Simulation summary

YTi3N4 (P63/mmc), on the lattice of YHf3N4 by PET-OMAD-S (machine-learned potential) => elastic stiffness constant C44 87.54 GPa, Poisson's ratio (Hill) 0.200, longitudinal wave velocity of the polycrystalline aggregate 7.198 km s⁻¹, S-wave velocity of the polycrystalline material 4.407 km s⁻¹, θD from elastic constants 633.4 K
cubic Ti-Mn-Co compound TiMnCo4 (F-43m), biaxial ε∥ = -1.5%, (001) plane by r2SCAN meta-GGA (remark: doubtful) => total magnetic moment per atom 1.5 μB/atom
rhombohedral Ir-Rh-Ni-Al compound IrRhNi2Al4 (R-3m) by HISS+SOC => DOS within ~0.2 eV of EF 0.422 states/eV per atom
trigonal Co-Pd-Au-In compound CoPdAu2In (P3m1), +2% [0001] uniaxial strain, lateral dimensions fixed by HSE06 hybrid DFT => calculated E_gap 0.0 eV
orthorhombic Fe-Rh-Pd-Ni compound Fe3Rh2PdNi6 (Pmm2) by MACE-MPA-0 (machine-learned potential) (remark: without LO-TO splitting) => ω_max(Γ) 249 cm^-1
OsReO6 (osmium rhenium oxide), two-dimensional structure, under an in-plane biaxial strain of +1.6% by DFT (PBEsol) => total magnetic moment per atom 0.1 μB/atom
TiFe2Al (Fm-3m) by GAM (remark: doubtful) => average volume per atom 14 Å3/atom
SrFeBi2O6 (R3) by MS1 => total magnetic moment per atom 0.4 μB/atom